Computed values

Compound & Theory & Reaction entropy at 298 K and 1 bar [J/(mol K)] & Zero-point contribution to the reaction enthalpy [kJ/mol] \\
\hline
protonolysis reaction MoO(NH2)3Cl(g) + NH3(g) → MoO(NH2)4(g) + HCl(g) & ωB97X-D3(BJ) & 0.3 & -8.6 \\